Simulation summary

LaAlH6 (space group R-3m), (11-20) surface, 9.7 Å film; DFT-PBE; ionization potential: 5.3 eV
ZrSnSe4 (space group P2/m), In substituting for Sn, 1 in 4; DFT (r2SCAN) (remark: doubtful); mean density of states in a window of roughly ±0.4 eV centred on EF: 0.235 states/eV per atom
orthorhombic Mg3CuAg4 (space group C222, #21); EAM (force field) (remark: doubtful: it relaxed to a cell whose proportions differ from the given one's by over 8%); atomic volume: 18 Å3/atom
orthorhombic Ta2NbN3 (space group Pmm2, #25), neutral N vacancy (V(N)) (site 2 of 4), 24-site supercell; DFT-PBEsol; mean density of states in a window of roughly ±0.4 eV centred on EF: 0.231 states/eV per atom